tetragonal CdHg2ZnTe4 in P-42m, neutral antisite zinc on the mercury sublattice (Zn(Hg)), supercell size: 32 atoms, reference: pure elements by MACE-MPA-0 (machine-learned potential) => formation energy -0.55 eV
rhombohedral Hf2RhAl3 in R-3m, neutral antisite rhodium on the hafnium sublattice (Rh(Hf)), supercell size: 24 atoms, reference: pure elements by DFT-r2SCAN => formation energy -0.16 eV
monoclinic InGa2AlAs4 in C2/m, neutral vacancy on the indium sublattice (V(In)), supercell size: 32 atoms, reference: pure elements by DFT-HSE06 (remark: doubtful: it includes the strain energy of another functional's geometry) => formation energy 0.97 eV
rhombohedral RbLi2YCl6 in R-3, neutral lithium self-interstitial (Li(i)), supercell size: 40 atoms, reference: pure elements by DFT-PBEsol => formation energy 1.18 eV
PrRu4P12 in Im-3, neutral P-on-Ru antisite, 34-atom cell, from the pure elements by DFT-PBEsol => formation energy 2.88 eV
monoclinic Cd2Sn3ZnO6 in Cm, neutral zinc self-interstitial (Zn(i)), supercell size: 24 atoms, reference: pure elements by r²SCAN+D3(BJ) => formation energy 1.28 eV
hexagonal MgPbSSe in P-6m2, neutral antisite selenium on the lead sublattice (Se(Pb)), supercell size: 32 atoms, reference: pure elements by r²SCAN+rVV10 => formation energy 2.26 eV
In5AlAs4Sb2 in P1, neutral Cu interstitial, 24-atom cell, from the pure elements by DFT-PBEsol (remark: doubtful) => formation energy 1.20 eV
orthorhombic MoIrSi in Pnma, neutral antisite molybdenum on the iridium sublattice (Mo(Ir)), supercell size: 24 atoms, reference: pure elements by DFT-r2SCAN => formation energy 1.50 eV
Sr2MgZn4Si3 in P-4m2, neutral N interstitial, 30-atom cell, from the pure elements by BEEF-vdW (remark: doubtful: it includes the strain energy of another functional's geometry) => formation energy 0.24 eV
trigonal Au3Bi5Sb in P31m, neutral vacancy on the bismuth sublattice (V(Bi)) (3-fold site), supercell size: 27 atoms, reference: pure elements by DFT-PBEsol => formation energy 0.50 eV
tetragonal Y3Au2Ag in P4/mmm, neutral vacancy on the yttrium sublattice (V(Y)) (14-fold site), supercell size: 24 atoms, reference: pure elements by DFT-r2SCAN => formation energy 2.35 eV
Cd3STe2 in P3m1, neutral Te vacancy (site 4 of 4), 48-atom cell, from the pure elements by vdW-DF3-opt1 (remark: doubtful: it includes the strain energy of another functional's geometry) => formation energy 2.51 eV
PdTe2O5 in C2/c, neutral O interstitial, 32-atom cell, from the pure elements by DFT-PBEsol (remark: doubtful: it relaxed to a cell whose proportions differ from the given one's by over 8%) => formation energy 0.57 eV
rhombohedral SrBiO3 in R3, neutral vacancy on the strontium sublattice (V(Sr)) (site 1 of 2), supercell size: 30 atoms, reference: pure elements by rSCAN (remark: doubtful: it includes the strain energy of another functional's geometry) => formation energy 7.73 eV
rhombohedral Hf6TiN7 in R-3, neutral vacancy on the hafnium sublattice (V(Hf)), supercell size: 28 atoms, reference: pure elements by PET-MAD-S 1.6 (machine-learned potential) => formation energy 1.66 eV
orthorhombic Pt3Au in Pmmm, neutral vacancy on the platinum sublattice (V(Pt)) (next to 4 Au and 8 Pt), 32-atom supercell, Pt-rich conditions by DFT-r2SCAN => formation energy 0.70 eV
Hg2AsCl2 in C2/m, neutral As interstitial, 40-atom cell, from the pure elements by r²SCAN+D3(BJ)-ATM => formation energy 1.84 eV
monoclinic Tl4ZrTe4 in C2/m, neutral vacancy on the thallium sublattice (V(Tl)) (5-fold site), supercell size: 27 atoms, reference: pure elements by DFT-PBEsol => formation energy 0.86 eV
monoclinic KMgAgS2 in P2/c, neutral antisite sulfur on the silver sublattice (S(Ag)), supercell size: 40 atoms, reference: pure elements by DFT-r2SCAN => formation energy 1.31 eV
LaPt in Cmcm, neutral La-on-Pt antisite, 24-atom cell, La-rich by DFT-PBEsol => formation energy 1.13 eV
monoclinic BaHBr2 in P2/m, neutral vacancy on the bromine sublattice (V(Br)) (14-fold site), supercell size: 32 atoms, reference: pure elements by DFT-r2SCAN => formation energy 4.44 eV
tetragonal MoSn2 in I4/mcm, neutral antisite molybdenum on the tin sublattice (Mo(Sn)), 24-atom supercell, Mo-rich conditions by DFT-PBEsol => formation energy 2.16 eV
orthorhombic AuSn4Sb3 in Pmn2_1, neutral vacancy on the tin sublattice (V(Sn)) (site 2 of 3), supercell size: 32 atoms, reference: pure elements by DFT-r2SCAN (remark: doubtful: it includes the strain energy of another functional's geometry) => formation energy 0.94 eV